At the PBE0-D3(BJ) level, gaseous TeMe(CF3) shows a shortest center-to-ligand Te-C distance of 2.133 angstrom, a longest tellurium-carbon distance from centre to ligand of 2.167 angstrom, an IAO partial charge of the central Te atom of 0.31 e and a q(Te) of the central atom from Bader analysis of 0.52 e.
According to PBE0-D3(BJ), gaseous TeMe(iPr) has a shortest center-to-ligand Te-C distance of 2.137 angstrom, a longest tellurium-carbon distance from centre to ligand of 2.165 angstrom, an IAO partial charge of the central Te atom of 0.24 e and a q(Te) of the central atom from Bader analysis of 0.38 e.
According to ωB97X-D3(BJ), gaseous TeMe(vinyl)⁻ (doublet, in loosely held pieces, anion of: methyl(vinyl)tellurium) (remark: the ion is at best metastable) has a closest Te-C distance of 2.097 angstrom.
According to PBE0-D3(BJ), gaseous TeMe(nPr) has a shortest center-to-ligand Te-C distance of 2.136 angstrom, a longest tellurium-carbon distance from centre to ligand of 2.151 angstrom, an IAO partial charge of the central Te atom of 0.27 e and a q(Te) of the central atom from Bader analysis of 0.41 e.